Computed values

[GGA-PBE] PbMgSSe in R3m, #160, (11-20) facet, 8.1 Å film: EA = 3.2 eV
[GGA-PBE] HfGeTe4 in Cmc2_1, #36, (110) facet, 11.5 Å film: EA = 4.1 eV
[PBE+SOC] 2H-tungsten ditelluride, sheet, 1 layer: EA = 3.6 eV
[PBE+D3(BJ)] InGaSe2 in Cm, sheet, 1 layer (remark: doubtful): EA = 4.2 eV
[r²SCAN+rVV10] 1T-tin diselenide in P-3m1, #164, sheet, 4 layers: EA = 5.4 eV [measured: SnSe2 (P-3m1): electron affinity 5.18 eV (n-type)]
[rSCAN] K4HfCS6 in Imm2, (010) surface, 17.0 Å film: EA = 2.9 eV
[PBE+D3] AlGa2P3 in P3m1, #156, (11-20) facet, 7.7 Å film: EA = 4.2 eV
[HSE06@PBE] polar orthorhombic zirconia, (100) facet, 10.5 Å film: EA = 3.1 eV [measured: ZrO2 (phase not stated): electron affinity 2.5 eV]
[HSE06 hybrid DFT] Pb3Se2Te in P2_1/m, #11, (010) facet, 4.4 Å film: EA = 3.2 eV
[DFT-LDA] HfSnO4 in Cmmm, (100) surface, 10.1 Å film: EA = 6.4 eV
[DFT-LDA] PbCdO2 in P4mm, #99, sheet, 4 layers (remark: doubtful): EA = 2.9 eV
[HSEsol] SnSSe in P6_3mc, #186, sheet, 1 layer (remark: doubtful): EA = 5.3 eV